compound & system & theory & remark & result \\
\hline
fluorinated α-Al2O3(0001), with 15.3 F per nm² & ligand transfer F* + BCl3 → Cl* + BFCl2, which hands Cl to a top Al atom (originally bonded to 3 O and 3 F; already with 1 Cl in place of as many F), 1.37 nm² cell & RPBE//r2SCAN+rVV10 & not checked against measurements; a surface atom is also pulled from its site & ΔE from separated reactants to adsorbed products, prior to desorption 1.95 eV \\
conversion of adsorbed CH$_2$CCC and adsorbed oxygen into adsorbed CHCCC and adsorbed OH on Ru(0001) & - & RPBE//rev-vdW-DF2 & not checked against measurements & surface reaction energy ΔE, each adsorbate in its own cell 0.66 eV \\
the reaction MoBr* + H* → Mo* + HBr* on Mo(110) & - & RPBE//rev-vdW-DF2 & this method puts whole depositions too far uphill & surface reaction energy ΔE, each adsorbate in its own cell 2.26 eV \\
the reaction Hhfac* → hfac* + H* on Ir(111) & Hhfac: hexafluoroacetylacetone (enol), hfac: hexafluoroacetylacetonate & RPBE//rev-vdW-DF2 & not checked against measurements & surface reaction energy ΔE, each adsorbate in its own cell 0.08 eV \\
surface reaction HBr(ads) → Br(ads) + H(ads) on hexagonal MoSi$_2$(10-11) with Si termination & - & optB88-vdW//rev-vdW-DF2 & not checked against measurements; the surface itself rearranges & surface reaction energy ΔE, each adsorbate in its own cell -1.60 eV \\
bare Cu(111) & reaction Ru(EtCp)2 → C14H17Ru* + H* (by C-H scission; Ru(EtCp)2 = bis(ethylcyclopentadienyl)ruthenium) at a full inhibitor layer of trichloro(propyl)silane (bound by Si(nPr)Cl3 → SiC3H7Cl2* + Cl*; 2.0 per nm²), less one molecule per cell,, 1.48 nm² cell & rev-vdW-DF2//r2SCAN+rVV10 & not checked against measurements; the inhibitors move aside, over an unknown barrier & reaction energy with the products still adsorbed, referenced to the separated reactants -0.59 eV \\
formation of one Zn adatom and one surface-bound acac ligand from Zn(acac) adsorbed on Co(0001) & acac: acetylacetonate & rev-vdW-DF2 & this method puts whole depositions too far uphill & surface reaction energy ΔE, each adsorbate in its own cell -0.17 eV \\
reaction NH* → H* + N* on Al/Ni-terminated NiAl(110) precovered with 10.7 O per nm² & lateral cell area: 0.94 nm² & r2SCAN+rVV10//rev-vdW-DF2 & not checked against measurements; the surface itself rearranges; the layer rearranges into a higher form than its reference, and a lower one may exist & surface reaction energy ΔE, each adsorbate in its own cell -0.16 eV \\
β-Si$_3$N$_4$(0001) with 6.0 OH/nm² and 6.0 NH/nm² & reaction O-H* + MoO2Cl2 → O-MoO2Cl* + HCl at a full inhibitor layer of bis(dimethylamino)dimethylsilane (bound by SiMe2(NMe2)2 + H* → SiC4H12N* + C2H7N; 2.0 per nm²), slab cell with a surface area of 1.50 nm² & optB88-vdW//r2SCAN+rVV10 & not checked against measurements; the slab has a lower form & reaction energy with the products still adsorbed, referenced to the separated reactants 0.30 eV; ΔE$_{rxn}$ (separated reactants → separated products) 0.61 eV \\
OH-terminated amorphous SiO$_2$ (4.1 OH nm⁻²) & reaction [C4H7O2]* + Ru(tmm)(CO)3 → [C4H7O2]Ru(tmm)(CO)2* + CO (Ru(tmm)(CO)3 = tricarbonyl(trimethylenemethane)ruthenium) at a full inhibitor layer of butanoic acid (bound by nPrCOOH + OH* → C4H7O2* + H2O; 3.4 per nm²), less one molecule per cell,, slab cell with a surface area of 1.45 nm² & HSE06-D3(BJ)//r2SCAN+rVV10 & not checked against measurements; one patch of a glass that a learned potential made; the slab has a lower form & reaction energy with the products still adsorbed, referenced to the separated reactants 0.70 eV \\
the reaction SiClN(C(CH3)(NCH3))(CH3)* → SiN(C(CH3)(NCH3))(CH3)* + Cl* on Co/Si-terminated CoSi(100) & - & optB88-vdW//rev-vdW-DF2 & not checked against measurements & surface reaction energy ΔE, each adsorbate in its own cell 0.23 eV \\
CH$_2$NCH$_2$* fragmentation step giving CH$_2$N* + CH$_2$* on a TiN(100) slab with an N/Ti mixed termination & - & optB88-vdW//rev-vdW-DF2 & not checked against measurements & surface reaction energy ΔE, each adsorbate in its own cell 1.10 eV \\
reaction Mo(N(CH3)2)4(NH)* → Mo(N(CH3)2)4* + NH* on Mo/N-terminated β-Mo2N(001) & - & r2SCAN+rVV10//rev-vdW-DF2 & this method puts whole depositions too far uphill; may include the slab's own magnetism & surface reaction energy ΔE, each adsorbate in its own cell 0.15 eV \\
decomposition of surface-bound BHCl$_2$ to surface-bound BHCl and chlorine adatom on W(110) & - & RPBE//rev-vdW-DF2 & not checked against measurements & surface reaction energy ΔE, each adsorbate in its own cell -0.89 eV \\
decomposition of adsorbed CCC to adsorbed C2 and adsorbed atomic carbon on Si-terminated Mo$_3$Si(110) & - & RPBE//rev-vdW-DF2 & not checked against measurements & surface reaction energy ΔE, each adsorbate in its own cell 0.32 eV \\
the reaction H2* + Cl* → HCl* + H* on Al-terminated Al3Ti(110) & - & rev-vdW-DF2 & not checked against measurements & surface reaction energy ΔE, each adsorbate in its own cell 1.07 eV \\
CH$_2$CC* → CHCC* + H* step on the Si-terminated IrSi(011) slab (axes b < a < c) & - & optB88-vdW//rev-vdW-DF2 & not checked against measurements & surface reaction energy ΔE, each adsorbate in its own cell 0.56 eV \\
the reaction Al(N(CH3)2)(iPr-amd)* → Al(iPr-amd)* + N(CH3)2* on Al-terminated θ-CuAl2(001) & iPr-amd: N,N'-diisopropylacetamidinate & rev-vdW-DF2 & this method puts whole depositions too far uphill & surface reaction energy ΔE, each adsorbate in its own cell 0.44 eV \\
the reaction SiClI3* → SiI3* + Cl* on Si-terminated C49-TiSi2(021) (axes a < c < b) & - & optB88-vdW//rev-vdW-DF2 & not checked against measurements; the surface itself rearranges; an adsorbate has partly split & surface reaction energy ΔE, each adsorbate in its own cell -1.40 eV \\
reaction cyclo[C(CH2CH3)CH2CH2CHCH]* → EtCpH* + H* on Rh(211) & EtCpH: 1-ethylcyclopentadiene & r2SCAN+rVV10//rev-vdW-DF2 & not checked against measurements; the slab's lower magnetic state isn't used & surface reaction energy ΔE, each adsorbate in its own cell -0.53 eV \\
H atom transfer from adsorbed CH$_3$CH to the Si-terminated (112) surface of tetragonal WSi$_2$, leaving CH$_2$CH* & - & r2SCAN+rVV10//rev-vdW-DF2 & not checked against measurements; the surface itself rearranges & surface reaction energy ΔE, each adsorbate in its own cell -0.08 eV \\
amorphous WO3 with 4.1 OH per nm² (a model of tungsten's native oxide) & reaction [C4H9S]* + MoO2Cl2 → Cl* + [C4H9S]MoO2Cl at a full inhibitor layer of butanethiol (bound by BuSH + OH* → C4H9S* + H2O; 4.1 per nm²), less one molecule per cell,, 1.46 nm² cell & HSE06-D3(BJ)//r2SCAN+rVV10 & not checked against measurements; in the adsorbed product the ligand only bridges to the surface; one patch of a glass that a learned potential made; other bonds change too & reaction energy with the products still adsorbed, referenced to the separated reactants -0.60 eV \\
the reaction (EtCp)* → cyclo[C(CHCH3)CHCHCHCH]* + H* on Al-terminated RuAl(100) & - & rev-vdW-DF2 & not checked against measurements & surface reaction energy ΔE, each adsorbate in its own cell -0.32 eV \\
otherwise H-covered Si(001)-2×1 & reaction C2H5* → H* + C2H4(g) (β-hydride elimination; the group's β H atom goes to the Si atom that bore the alkyl) at the two atoms of one dimer (Si-C2H5 and Si-H), 2.36 nm² cell & ωB97M-V//r2SCAN+rVV10 & not checked against measurements & reaction energy to the separated products 1.64 eV; energy change of reaction up to the adsorbed products 1.47 eV; desorption energy of the gaseous product 0.17 eV \\